Compound & Space group & System & Theory & Remark & Mean outward shift of the defect site's first shell of neighbours [Å] & Largest shift of a host atom [Å] \\
\hline
W$_{5}$Nb$_{11}$ & Pm-3m, no. 221 & neutral tungsten vacancy (site 2 of 3), 32-site supercell & r²SCAN & - & -0.038 & 0.041 \\
TiYMg$_{6}$ & P4/mmm, no. 123 & neutral titanium vacancy, 32-site supercell & r²SCAN & - & 0.010 & 0.120 \\
AlRuNbMg & F-43m, no. 216 & neutral magnesium antisite on the ruthenium site, 32-site supercell & r²SCAN & - & 0.040 & 0.052 \\
Al$_{7}$P$_{4}$As$_{3}$ & Cm, no. 8 & neutral aluminum vacancy (site 4 of 7), 42-site supercell & HSE06 & - & 0.065 & 0.088 \\
K2Hg2SO3Cl4 & P21/m & neutral S-on-Hg antisite (next to 2 Cl), 24-atom cell & HSE06 & - & -0.004 & 0.365 \\
AlGa$_{7}$P$_{4}$As$_{4}$ & R3m, no. 160 & neutral gallium antisite on the phosphorus site (site 4 of 4), 48-site supercell & r²SCAN & - & 0.058 & 0.079 \\
TiTa2NbCo8 & Pmm2 & neutral Ti-on-Co antisite (site 4 of 4), 24-atom cell & r²SCAN & doubtful & 0.030 & 0.076 \\
MoW$_{2}$TaSe$_{8}$ & P-6m2, no. 187 & neutral selenium vacancy (site 1 of 4), 36-site supercell & r2SCAN+rVV10 & - & 0.009 & 0.099 \\